rVV10 predicts that NbPt2SSe5 (P3m1) has a formation energy of -0.49 eV/atom.
PBEsol predicts that Pd2VAl (P4/mmm) has a formation energy of -0.52 eV/atom.
r²SCAN+D3(BJ) gives Ga2Mg2S3Te2 (P-3m1) a formation energy of -1.07 eV/atom.
RPA@r²SCAN gives ScCaSe2 (P4/mmm) a formation energy of -1.92 eV/atom.